DFT results

crystal; space group; system; method; remark; result
splitting of surface-bound CCCC into 2 surface-bound C2 fragments on silicon-terminated Mo3Si(110); -; -; rev-vdW-DF2; -; "breaking C–C bond length in the transition state 2.08 angstrom; absolute value of the transition-state imaginary frequency, frozen slab 431 cm⁻¹; net atomic Bader charges summed over the adsorbate in the transition state -3.60 e; ZPE difference between transition state and initial state -0.06 eV"
the reaction SiHI2* → SiHI* + I* on Si-terminated tetragonal WSi2(112); -; -; RPBE//rev-vdW-DF2; "the path may rise further; only an estimate, as no saddle converged"; activation barrier relative to the adsorbed reactant 0.63 eV
tetragonal dimolybdenum boride; I4/mcm, No. 140; -; rev-vdW-DF2; -; "maximum phonon frequency without LO-TO splitting 560 cm⁻¹; phonon zero-point energy 0.054 eV per atom; molar vibrational entropy at 298 K (per mole of formula units) 66.8 J/(mol K)"
α-cristobalite SiO2(101) surface with 4.9 single silanol groups per nm²; -; "C atom (in C8H20MoN3; bonded to 3 H and C; one of 6 alike) of the adsorbed product of the step O-Mo(NtBu)2(NMe2)* + NH3 → O-Mo(NtBu)2(NH2)* + HNMe2 (earlier: Mo(NtBu)2(NMe2)2 binds at O-H and loses NMe2 as HNMe2), θ = 0.61 nm⁻²"; r²SCAN on r²SCAN+rVV10 geometries; the product may have lower forms; "ground-state Bader charge of C -0.03 e; Bader charge on C in the core-hole state, including the charge of the hole -1.10 e; Bader electrons gained by the adsorbate upon core-hole creation (overestimates the charge transfer) 0.08; difference between the highest and lowest initial-state C 1s shifts of like atoms 0.30 eV"
the gas-phase dissociative electron attachment e⁻ + HfCl(OH)2 → Hf(OH)2⁻ + Cl; -; -; r²SCAN-D4//ωB97X-D3(BJ); not checked against measurements; 0 K thermochemical limit for the reaction 5.17 eV
gas-phase dissociative electron attachment e⁻ + Zr(MeCp)(OMe) → Zr(OMe) + MeCp⁻; -; -; PBE0-D3(BJ)//ωB97X-D3(BJ); not checked against measurements; 0 K thermochemical limit for the reaction 3.04 eV
bare Rh(111); -; C atom (bonded to 3 H and Al, and to Rh of the surface) of intact adsorbed AlMeCl2, coverage 1.01 per nm²; RPBE ΔSCF on r²SCAN+rVV10 geometries; its lab check passed, but had no case like this; C 1s core-level binding energy (CLBE, Fermi-level reference, aligned to one measured peak) 283.60 eV
monoclinic P21/c HfO2; -; epitaxial constraint: polar phase (011), biaxial strain +2%, orientation chosen by lowest energy for this phase; PBEsol; not checked against measurements; energy relative to the polar orthorhombic Pca2_1 film 21.8 meV per formula unit
amorphous In-Ga-O with In:Ga = 1:5; -; "In atom (neighbours O at 2.06, 2.08, 2.09, 2.12 and 2.17 Å; nearest metal Ga at 3.13 Å; 4.52 Å from the defect) at an O vacancy (charge +1; the missing O was bonded to 3 Ga; nearest metals Ga at 1.7 Å, Ga at 2.7 Å, Ga at 2.7 Å, Ga at 3.2 Å and Ga at 3.3 Å)"; LAK on r²SCAN geometries; "a learned potential made the glass; this form is never the stable one in HSE06"; "spin-up minus spin-down s-electron count in the atomic PAW sphere 0.007 electrons; α minus β p-electron population in the atom's PAW sphere 0.004 electrons; d-orbital spin population in the atom's PAW sphere 0.001 electrons"
gas-phase electron-impact dissociative ionization CF2Cl + e⁻ → Cl⁺ + CF2 + 2e⁻; -; -; ωB97M-V//ωB97X-D3(BJ); not checked against measurements; 0 K thermochemical limit for the reaction 15.00 eV
a-InGaZnO (In:Ga:Zn = 4:1:1) with one O atom replaced by F; -; site average, E_F at the conduction-band edge, referenced to ½F2 and ½O2; r2SCAN; "a learned potential made the glass; not checked against measurements; some sites trap no further electrons"; E_f (q = +1) -1.52 eV
Si(100)-(2×1) with coadsorbed OH and H (one pair per dimer, all OH along one edge of the dimer row); -; gain peak (mostly the symmetric C-H stretch of CH3 bonded to Si) in the infrared difference spectrum (after less before, reacting groups only, field normal to the surface, 20 cm-1 line width) of the step O-H* + SiMe3(NMe2) → O-SiMe3* + HNMe2, 1.2 nm² supercell; r²SCAN+rVV10; "not checked against measurements; this method's intensities are noisy on Si and Ge, and weak ones by twofold or more; the product may have lower forms"; per-cell gain in infrared absorption intensity, given as that of one equally tall line 3.7 km/mol
bare Mo(110); -; "reaction [C2H5O]* + Mo(NtBu)2(NMe2)2 → NMe2* + [C2H5O]Mo(NtBu)2(NMe2) (Mo(NtBu)2(NMe2)2 = bis(tert-butylimido)bis(dimethylamido)molybdenum) at a full inhibitor layer of ethanol (bound by EtOH → C2H5O* + ½ H2; 5.9 per nm²), less one molecule per cell,, 1.54 nm² cell"; optB88-vdW//r²SCAN+rVV10; "not checked against measurements; the reference layer relaxed to a lower form"; "adsorbed-product state energy with respect to the isolated reactants -0.04 eV; reaction energy to the fully separated products, referenced to the separated reactants 0.99 eV"
indium gallium zinc oxide (InGaZnO4); P2/m, No. 10; Va_Ga, Ga and Zn ordered in rows, charge -2, spin 1/2, about Cs symmetry, nucleus: In with 6 O at 2.09 to 2.25 Å, 4.81 Å from the atom with the most spin, mean of 2 alike; r²SCAN on HSE06 geometries; "this charge is never the stable one; a lower, rearranged state exists; the state is in doubt"; "NQCC of ¹¹⁵In 184 MHz; Voronoi spin population of the atom 0.000 electrons"
isolated Zr⁰–Ag⁰ atom pair; -; pair energy minus the sum of the isolated-atom energies, lowest state found; scalar-relativistic ωB97M-V; not checked against measurements; "interaction energy at a separation of 0.7 Å 930.1 eV; interaction energy at a separation of 0.8 Å 551.6 eV; interaction energy at a separation of 0.9 Å 329.5 eV; interaction energy at a separation of 1 Å 202.3 eV; interaction energy at a separation of 1.1 Å 127.4 eV; interaction energy at a separation of 1.2 Å 81.81 eV"
wurtzite AlN alloyed with Zn and Zr at 16.7% and 16.7% of the cation sites, respectively; -; (0001)-oriented film at +1% biaxial strain, single Al32Zn8Zr8N48 special quasirandom structure; r2SCAN; not checked against measurements; "static dielectric tensor component ε_11 = ε_22 at constant strain (3 ∥ c) 10.26; c-axis static dielectric constant, strain-clamped 14.44"
α-aluminum(III) oxide; -; vanadium on the Al site, charge +2, atom: Al with 6 O at 1.81 to 2.09 Å, 2.9 Å from the defect; HSE06 ΔSCF on r²SCAN geometries; such values missed their lab check, which had only other elements; ΔBE(Al 2p) vs. defect-free bulk 0.90 eV
amorphous 3:1:2 indium-gallium-zinc oxide; -; "In atom (bonded to 6 O; 3.16 Å from the defect) at interstitial H (charge -1; as a hydroxyl; nearest metals Ga at 2.3 Å, In at 2.7 Å, In at 2.7 Å, Zn at 3.1 Å and In at 3.2 Å)"; r2SCAN; "not checked against measurements; a learned potential made the glass; metals trap two of the electrons, and in HSE06 such forms are almost never as stable as charge +1; includes a lasting rearrangement of the glass; without the cell's charged background, about 0.2 eV higher per unit of positive charge; with the core hole its sign may differ"; "initial-state contribution to the In 1s binding energy shift from the average over In atoms in the defect-free film 0.02 eV; In 1s BE shift (initial state only, same atom, defective minus pristine) 0.11 eV"
gallium mononitride (GaN); -; H_i-Al_Ga, charge +1, atom: Al with 4 N at 1.87 to 1.90 Å, part of the defect; r²SCAN ΔSCF; such values missed their lab check, which had only other elements; "Al 2p core-level binding energy shift relative to substitutional Al on the Ga site in charge state 0 0.39 eV; initial-state contribution to the Al 2p core-level shift relative to substitutional Al on the Ga site in charge state 0 0.36 eV; final-state component of the Al 2p CLS (vs. Al_Ga with q = 0) 0.03 eV"
reaction BaI2(g) + e⁻ → BaI⁺(g) + I(g) + 2e⁻; -; -; ωB97M-V//ωB97X-D3(BJ); not checked against measurements; 0 K thermochemical limit for the reaction 8.77 eV
rutile GeO2; P42/mnm; vacancy of Ge, charge -1, spin 1/2, about Cs symmetry, nucleus: Ge with 6 O at 1.85 to 1.93 Å, 2.7 Å from the atom with the most spin; r²SCAN on HSE06 geometries; the state is in doubt; "e²qQ/h of ⁷³Ge 11.4 MHz; Voronoi spin population of the atom -0.001 electrons"
fourth transition state in the aqueous cleavage of the Si-N bond of Si(NHSiH3)2F-NHSiH3 (a cluster model of silicon nitride) by water (helped by H2SO4); -; "3 further explicit waters, etchant at 1 mol/L, its parts already together, associative path; at this point: 2 H transfers"; B3LYP-D4/C-PCM; -; "Si–N_LG distance (LG: leaving group) 1.989 angstrom; magnitude of the unstable-mode frequency 413 cm⁻¹"
gas-phase oxidative addition Ru(cymene) + H2 → RuH2(cymene); -; cymene: p-cymene; PW6B95-D3(BJ)//ωB97X-D3(BJ) (ωB97X-V for some structures); the same calculation in ωB97M-V missed its lab check on transition metals' reaction enthalpies; enthalpy change from reactants to products at 298 K -131.7 kJ/mol
disilicon dinitride oxide (Si2N2O); Cmc21, No. 36; H_i-B_Si, charge -1, spin 1/2, about C1 symmetry, nucleus: Si with 1 O at 1.63 Å and 3 N at 1.72 to 1.73 Å, 2.84 Å from the atom with the most spin; DD-PBE0 on HSE06 geometries; this charge is never the stable one; Voronoi spin population of the atom -0.001 electrons
planar-constrained hexagonal h-Al0.67Sc0.33N with 16.7% of the cations replaced by La; -; epitaxially strained to the (0001) plane of the wurtzite phase at +2% biaxial strain, single Al24Sc16La8N48 SQS; r²SCAN+rVV10; -; "effective number of nearest neighbors of Al 3.6; mean bond length at Al sites 1.914 angstrom; effective number of nearest neighbors of Sc 4.4; mean bond length at Sc sites 2.114 angstrom; effective number of nearest neighbors of La 4.4; mean bond length at La sites 2.365 angstrom"
Mg-doped wurtzite ZnO with Mg on 50% of cation sites; -; ε = +2% (biaxial), (0001) film, Zn24Mg24O48 SQS supercell, collective wurtzite-to-wurtzite inversion via the layered-hexagonal geometry; LDA; -; P_s along c (ΔP/2) 71.9 μC/cm²
Si3Ge (P-4m2) with As on 12.5% of the Ge sites (1.5×10²¹ cm⁻³); -; ordered alloy, periodic array of neutral dopants, at the undoped r2SCAN lattice; r2SCAN; "not checked against measurements; rough, as the carriers share unlike valleys"; "average relative lattice constant change expected on relaxing the supercell -0.105 %; Δc/c upon cell relaxation 0.008 %; eigenstrain perpendicular to the c axis -0.162 %; linear lattice strain per unit dopant concentration -0.70 Å³; theoretical shift in band-gap energy when only the dopants' lattice strain is included -0.016 eV"
second transition state in the aqueous cleavage of the Si-Si bond of Si(OH)3-SiH3 (a cluster model of silicon) by HF; -; "3 further explicit waters, etchant at 1 mol/L, associative path; at this point: Si-Si breaks and 3 H transfers"; B3LYP-D4/C-PCM; -; "length of the Si–Si bond to the leaving group 3.446 angstrom; magnitude of the unstable-mode frequency 82 cm⁻¹"
the gas-phase ion-pair formation e⁻ + WCl(NH2) → WCl⁺ + NH2⁻ + e⁻; -; -; ωB97M-V//ωB97X-D3(BJ); "not checked against measurements; a ground state's spin is unsure"; 0 K thermochemical limit for the reaction 11.43 eV
Ni_Si at the (111) twin boundary of MnP-type NiSi; -; interface area per antisite atom A = 1.14 nm²; RPBE; "not checked against measurements; a lower, rearranged form isn't counted; the cut leaves faces that lie above the crystal's plain ones"; change in interfacial cohesion per antisite atom from the Rice-Wang thermodynamic model (negative = embrittling), antisite atom staying in the site where the cleavage finds it 0.37 eV
amorphous In-Zn-O with In:Zn = 1:5; -; "O atom (of a hydroxyl; neighbours Zn at 2.00 Å (which has 3 O), Zn at 2.03 Å (4 O), Zn at 2.08 Å (5 O); H at 1.008 Å; 1.01 Å from the defect) at interstitial H (charge -1; as a hydroxyl; nearest metals Zn at 2.3 Å, Zn at 2.3 Å, Zn at 2.6 Å, Zn at 2.7 Å and Zn at 2.9 Å)"; r2SCAN; "such values missed their lab check; a learned potential made the glass; it may ionize in a larger cell; metals trap two of the electrons, and in HSE06 such forms are almost never as stable as charge +1"; "¹⁷O quadrupole coupling C_Q (eQV_zz/h) -4.39 MHz; quadrupole asymmetry parameter η 0.49"
an intermediate of the gas-phase ligand exchange Rh(C2H4)2(acac) + Al(CH3)3 → Rh(C2H4)2(CH3) + Al(acac)(CH3)2; -; "singlet, with both the old and the new bonds; acac: acetylacetonate"; PW6B95-D3(BJ)//ωB97X-D3(BJ); not checked against measurements; enthalpy relative to the separated reactants at 298 K -76.5 kJ/mol